Calculated properties

compound, space group, case, method, remark, result
HfSSe, -, nanosheet, r2SCAN+rVV10, doubtful, IP 6.86 eV
CH₃Cl₃Sn, Pnma, sheared by +1.2% between the [001] and [010] axes, r2SCAN+D3(BJ), -, strain energy Es 0.030 meV atom⁻¹; τ_shear 0.055 GPa
C₂GaW₃, P6₃/mmc, pressure: 8 GPa, AM05, -, DOS within ~0.4 eV of EF 0.584 states/eV per atom
AuBiO₂, P6₃/mmc, -, DFT-HSE06, -, median energy of optical transitions 6.631 eV